Calculated properties

Zr2HfGeO8 (Amm2, orthorhombic), 6 GPa by LDA => computed Eg 2.65 eV
CdPbSSe (P3m1, trigonal), +1% [11-20] uniaxial strain, lateral dimensions fixed by PBE => computed Eg 0.62 eV
ordered KCl0.2Br0.8 (I4/mmm, tetragonal) by HSE06 => computed Eg 5.55 eV
C15 ZrMo2 (Fd-3m), +1.6% uniaxial strain along [110], other dimensions held by r2SCAN => computed Eg 0.00 eV [observed: unstrained ZrMo2 (Laves, Fd-3m): band gap 0 eV (a metal, no gap)]
ordered VS0.5Se1.5 (P3m1, trigonal), +1% biaxial strain parallel to (0001) by optB86b-vdW => computed Eg 0.00 eV
Ga2SiTe (P3m1, trigonal), +1% biaxial strain parallel to (0001) by HSE06 => computed Eg 0.15 eV
PdRb2Te2 (Immm, orthorhombic), +3% (001) biaxial strain, out-of-plane dimension fixed by HSE06@PBE => computed Eg 0.87 eV
SnGe3Si8 (P3m1, trigonal), +2% [0001] uniaxial strain, lateral dimensions fixed by LDA => computed Eg 0.00 eV